| Compound | Case | Functional | Remark | Core-level O 1s binding energy (from the vacuum level of the adsorbate-free surface, calibrated to one measured line) [eV] | Core-level O 1s binding-energy shift (relative to the substrate's own line) [eV] | Initial-state part of the O 1s shift (relative to the substrate's own line) [eV] | Final-state (screening) part of the O 1s shift (relative to the substrate's own line) [eV] |
|---|---|---|---|---|---|---|---|
| silanol-terminated SiO2 (α-cristobalite, (101) face) with 4.9 single ≡Si–OH sites per nm² | surface O atom (bonded to Si, and to Hf of the adsorbate; 0.3 Å below the adsorbate-free surface's top heavy atom) beside the adsorbed product of the step O-Hf(NEt2)3* + NH3 → O-Hf(NH2)(NEt2)2* + HNEt2 (earlier: Hf(NEt2)4 binds at O-H and loses NEt2 as HNEt2), adsorbed at an areal density of 0.61/nm² | r²SCAN ΔSCF on r²SCAN+rVV10 geometries | its lab check passed, but had no case like this; the product may have lower forms | 536.37 | -1.61 | -0.93 | -0.68 |